Simulation summary

Compound & Space group & System & Method & Remark & Result \\
\hline
Ba2CuGa3Ge4 & P-4m2, no. 115 & - & DFT-PBEsol & - & density of states within about 0.4 eV of the Fermi level 0.316 states/eV per atom \\
Pt4Ni4Ge5Si3 & Cm, no. 8 & neutral Pt antisite on the Ge site (Pt_Ge) (site 1 of 4), 32-atom supercell & DFT-HSE06 & - & density of states within about 0.4 eV of the Fermi level 0.236 states/eV per atom \\
C11b Cr2Al & I4/mmm & Mo substituting for Cr, 25% Mo & DFT-r2SCAN & - & density of states within about 0.4 eV of the Fermi level 0.706 states/eV per atom \\
MgTb & Pm-3m & Mn substituting for Mg, 25% Mn & HSEsol & doubtful: the cells may be in different spin or electronic states, so their differences needn't come from the stated change & density of states within about 0.4 eV of the Fermi level 0.706 states/eV per atom; spin polarisation near the Fermi level 5.12 %; net spin moment of the cell 31.46 μB; largest spin moment on one atom 6.282 μB \\
Sc4IrNiCu2 & R-3m & Pt substituting for Ni, 1 in 4 & v2-sregTM & - & density of states within about 0.4 eV of the Fermi level 0.665 states/eV per atom \\
Cu3AsS4 & P-43m & Be substituting for As, 1 in 4 & r²SCAN+SOC & - & density of states within about 0.4 eV of the Fermi level 0.460 states/eV per atom \\
MoRu2 & P3m1 & Mn substituting for Mo (site 2 of 4), 25% Mn & DFT (LDA) & - & density of states within about 0.4 eV of the Fermi level 0.928 states/eV per atom \\
CaGa4 & I4/mmm & La substituting for Ca, 1 in 9 & DFT-r2SCAN & - & density of states within about 0.4 eV of the Fermi level 0.216 states/eV per atom \\
Bi4Se2S & C2/m, no. 12 & - & r²SCAN+D3(BJ) & - & density of states within about 0.4 eV of the Fermi level 0.134 states/eV per atom \\
TaCuGe2 & P4/nmm, no. 129 & neutral Ta-site vacancy (V_Ta), 32-atom supercell & BLYP & - & density of states within about 0.4 eV of the Fermi level 0.274 states/eV per atom \\
Pd2B & Pnnm, no. 58 & - & HSE12s & - & density of states within about 0.4 eV of the Fermi level 0.206 states/eV per atom \\
Ba4Au3Zn & Pmm2 & neutral Zn vacancy, 32-atom cell & DFT-r2SCAN & - & density of states within about 0.4 eV of the Fermi level 0.777 states/eV per atom \\
InSnSb & P3m1, no. 156 & Zn dopant on an In site (Zn_In), site fraction 1/9 & DFT-r2SCAN & - & density of states within about 0.4 eV of the Fermi level 0.420 states/eV per atom \\
In3AlN2As2 & Pm, no. 6 & neutral As antisite on the In site (As_In) (site 2 of 6), 32-atom supercell & DFT-r2SCAN & - & density of states within about 0.4 eV of the Fermi level 0.069 states/eV per atom \\
HfCrPt6 & P4/mmm, no. 123 & neutral Cr antisite on the Pt site (Cr_Pt) (next to 4 Hf and 8 Pt), 32-atom supercell & DFT-HSE06 & - & density of states within about 0.4 eV of the Fermi level 0.468 states/eV per atom; spin polarisation near the Fermi level 27.88 %; net spin moment of the cell 17.45 μB; largest spin moment on one atom 3.636 μB \\
CaCr2B6 & Immm, no. 71 & neutral interstitial N (N_i), 27-atom supercell & v2-sregTM & - & density of states within about 0.4 eV of the Fermi level 0.428 states/eV per atom \\
Ta3B4 & Immm, no. 71 & In dopant on a Ta site (In_Ta) (7-fold site), 6.67% In-doped & DFT-r2SCAN & - & density of states within about 0.4 eV of the Fermi level 0.236 states/eV per atom \\
Ca3Ta3WN8 & R-3m, no. 166 & O dopant on a N site (O_N) (6-fold site), site fraction 1/16 & DFT-r2SCAN & - & density of states within about 0.4 eV of the Fermi level 0.394 states/eV per atom \\
Sc2TaRh9 & P4/mmm, no. 123 & neutral Rh-site vacancy (V_Rh) (site 1 of 4), 48-atom supercell & DFT-r2SCAN & - & density of states within about 0.4 eV of the Fermi level 0.854 states/eV per atom \\
Cr (chromium) & Pm-3n, no. 223 & - & DFT (LDA) & - & density of states within about 0.4 eV of the Fermi level 0.804 states/eV per atom \\
CaRuGa2 & R-3m, no. 166 & - & SOGGA & - & density of states within about 0.4 eV of the Fermi level 0.499 states/eV per atom \\
Pt2PdAl & P4/mbm, no. 127 & neutral Pd antisite on the Al site (Pd_Al), 32-atom supercell & DFT-PBEsol & - & density of states within about 0.4 eV of the Fermi level 0.779 states/eV per atom \\
Ca2Zn3Ga4Al & P-4m2, no. 115 & neutral Zn antisite on the Ga site (Zn_Ga) (site 2 of 3), 40-atom supercell & DFT-PBEsol & - & density of states within about 0.4 eV of the Fermi level 0.291 states/eV per atom \\
Zr3TaMn8 & Cm, no. 8 & Fe dopant on a Mn site (Fe_Mn) (site 3 of 4), site fraction 1/24 & DFT-HSE06 & - & density of states within about 0.4 eV of the Fermi level 0.367 states/eV per atom; spin polarisation near the Fermi level -9.08 %; net spin moment of the cell 57.14 μB; largest spin moment on one atom 3.309 μB \\